DFT results

Crystal	Space group	Method	E_f [eV per atom]
NaMo6Br13	P-1	r²SCAN+U+rVV10	-0.6
ScRh2Zn	P4/mmm	r²SCAN	-0.8
YUF6	Fm-3m	r²SCAN+U	-4.1
C6H8ClNO	P2_1/c	r²SCAN+rVV10	-0.3
RhPTe	Pbca	r²SCAN	-0.6
Ca2Ir2Sn3	C2/m	r²SCAN	-0.6
Sr2Ir4GeSb3	P-4m2	r²SCAN	-0.6
C18H16N2	P-1	r²SCAN+rVV10	0.0
CsCuBrF2	Cmcm	r²SCAN	-1.9
Mn2PaO6	I4/mmm	r²SCAN+U	-2.6
CaNbO2N	P2_1/c	r²SCAN	-2.5
MgNiCo2O6	P-1	r²SCAN+U	-1.4
W2Fe3Ir4	C2/m	r²SCAN	-0.2
Cs2AgNbO4	I-4	r²SCAN	-2.0
Y2Ti2Ge2N	I4/mmm	r²SCAN	-1.2
ScZr9In2	P4/mmm	r²SCAN	-0.2